Computed values

[r2SCAN+rVV10] ordered AlSb0.5As0.5 [I-42d, No. 122]: bandgap pressure coefficient αP = -21.6 meV/GPa, calculated ∂Eg/∂(ln V) = 1.44 eV, calculated rate of change of the minimum vertical gap with the natural logarithm of volume = 1.44 eV, bulk modulus = 66.5 GPa